Computed values

a V_O–2H complex near the o-Hf0.5Zr0.5O2(100)/a-SiO2 interface (at a depth of 5.9 Å in orthorhombic Hf0.5Zr0.5O2, measured from interface 1) was studied in HSE06 (remark: one site in one model; shallow levels aren't counted; the passivant doesn't stay bonded at the defect; a broken-symmetry spin state), where its most stable charge state for EF at the valence band maximum of orthorhombic Hf0.5Zr0.5O2 equals 4 e and its stable charge q for EF at the CBM of orthorhombic Hf0.5Zr0.5O2 equals -4 e. Within r²SCAN + one-dimensional multiphonon theory with HSE06 coupling, interstitial O in wurtzite AlN in P63mc (net spin 1 μB at charge +1 and 0 μB at charge 0) (remark: the same atoms are lower as another defect; such values missed their lab check badly, and real capture can be far faster) is found to have a hole capture cross section by direct multiphonon emission at 300 K for the defect in charge state 0 of 2.1e-17 cm². Within HSE06-D3(BJ)//r²SCAN+rVV10, the etch step (*Ge)GeHF2 + H2O(g) → *GeH + GeHF2(OH)(g) (H2O breaking the last Ge-Ge back bond) on (111) surface of germanium with every outermost atom terminated by a single hydrogen atom (1.25 nm² surface cell) (remark: not checked against measurements) is found to have a reactant adsorption energy (negative if bound) of -0.26 eV, an energy of the separated products relative to the separated reactants of 0.45 eV, a reaction energy from separated reactants to adsorbed products of 0.17 eV and a desorption energy of the gas-phase product of 0.27 eV. An H atom (of a hydroxyl; nearest O at 1.009 and 1.62 Å; its O has Ga at 1.86 Å (which has 4 O), Ga at 1.95 Å (5 O)) at interstitial H (charge +1; as a hydroxyl; nearest metals Ga at 2.4 Å, Ga at 2.4 Å, Ga at 2.6 Å, Ga at 2.7 Å and Ga at 3.4 Å) in amorphous Ga2O3 was studied in LAK on r²SCAN geometries (remark: such values missed their lab check, which had only other elements; a learned potential made the glass), where its C_Q(²H) equals 0.171 MHz and its quadrupolar asymmetry equals 0.08. An O atom (neighbours Zn at 1.89 Å (which has 4 O), Zn at 1.99 Å (4 O), In at 2.08 Å (5 O)) in a-InGaZnO4 (low density, 5.24 g/cc) (quenched structure 6, no defects, broadening of 1 eV, energy axis shifted so the ZnO peak matches experiment) was studied in r²SCAN with half a core hole (remark: such values missed their lab check; a learned potential made the glass), where its O K-edge onset energy (σ = 0.25 Mb) equals 531.10 eV, its absorption-weighted mean photon energy ⟨E⟩ at the O K edge from 528 to 548 eV equals 538.66 eV, its 1st peak energy in O K-XANES (of 3 peaks) equals 534.4 eV, its O K-edge photoabsorption peak location (no. 2 of 3) equals 535.9 eV and its energy position of peak 3 of 3 in the O K-edge absorption spectrum equals 540.9 eV. A freestanding 3.95-nm-thick (111)-oriented thin film of rhodium metal in Fm-3m (18-monolayer film, J ∥ [10-1], 300 K) was studied in PBEsol + non-self-consistent spin-orbit coupling on rescaled r²SCAN geometries (remark: not checked against measurements; functionals differ widely on its moments), where its width-normalized ballistic conductance equals 93.1 G₀/nm, its specific ballistic conductance Gb/A equals 1.84 ×10¹⁵ S/m², its per-area ballistic conductance ratio (G/A)/(G/A)_bulk equals 0.804 and its conductivity normalised by its bulk value at the same constant τ equals 0.667. SiH3SiHSiH3 adsorbed at 4.0 N(CH3)2 nm⁻² precoverage on the Si-terminated tetragonal WSi2(112) surface (surface cell area 1.24 nm²) was studied in optB88-vdW//rev-vdW-DF2 (remark: the same calculation in rev-vdW-DF2 missed its lab check on clean surfaces), where its formation energy with SiH4(g) and H2(g) as reference states equals -0.20 eV and its change in adsorbate binding energy from the clean surface (positive = weakened, negative = strengthened) equals 0.96 eV. Within r²SCAN ΔSCF on r²SCAN+rVV10 geometries, a Sn atom (in ClHOSn; bonded to O and Cl, and to 2 O of the surface) of the adsorbed product of the step O-SnCl3* + H2O → O-SnCl2(OH)* + HCl (earlier: SnCl4 binds at O-H and loses Cl as HCl) on hydroxylated wurtzite ZnO(0001) (5.6 bridging OH/nm²) (θ = 0.92 nm⁻²) (remark: not checked against measurements; the slab has an unscreened polarization field; the product may have lower forms) is found to have a Sn 3d5/2 initial-state shift vs. Sn bound to 4 Cl in SnCl4(g) of -3.79 eV. aluminum arsenide in F-43m (uniaxial tension along [100] superimposed on a constant hydrostatic pressure of 4 GPa, other stress components relaxed, stress and strain relative to the hydrostatic state) was studied in r²SCAN (remark: past the first instability in r2SCAN), where its lowest normal-mode frequency of a small supercell at tensile strain ε = 27.5% (centre-of-mass translations omitted, negative for an unstable mode) equals 1.59 THz and its lowest normal-mode frequency of a small supercell at tensile strain ε = 30% (centre-of-mass translations omitted, negative for an unstable mode) equals 1.39 THz. An ordered monolayer of the thiol C18H38S (R-SH → RS* + H*, R = octadecyl, H* on a surface anion) on adsorbate-free RuO2(110) (1-molecule cell, 2.55 molecules/nm²) was studied in r²SCAN+rVV10 on rev-vdW-DF2 geometries (remark: this kind of calculation missed its lab check; r2SCAN+rVV10's magnetism here may be an artefact; such changes were mostly too negative; without spin, though the layer may be magnetic), where its work function change upon coating equals -0.67 eV. Within ωB97M-V/SMD//B3LYP-D4, the aqueous cleavage of the Zr-O bond of Zr(OH)3-OZr(OH)3 (a cluster model of ZrO2) by water (1 further explicit water, in pure water, hydrolysis) (remark: this method missed its lab check; the change with temperature is unreliable; the metal has fewer neighbors than in many solids, so may react far more easily than its film; the metal may hold too few waters; ωB97M-V's barriers on metals are below measured ones; forms with a further bridge, which can be much lower, were left out) is found to have an activation free energy at 80 °C (largest rise from the reactants or any earlier minimum) of 50.4 kJ/mol, a per-bond log10 TST rate (rate in s⁻¹) in water alone at T = 80 °C of 5.4, an activation free energy at 160 °C (largest rise from the reactants or any earlier minimum) of 51.0 kJ/mol and a per-bond log10 TST rate (rate in s⁻¹) in water alone at T = 160 °C of 6.8. an antiparallel bilayer of CdI2-type ZnCl2 on HfS2 with AbC BaC stacking (stacking sequence read from the bottom up, capital letters denote anions, lattice-matched by strain) was studied in rev-vdW-DF2 (remark: not checked against measurements), where its valence band edge referenced to the upper vacuum level equals -6.407 eV and its vacuum-aligned CBM (top-side vacuum reference) equals -5.325 eV.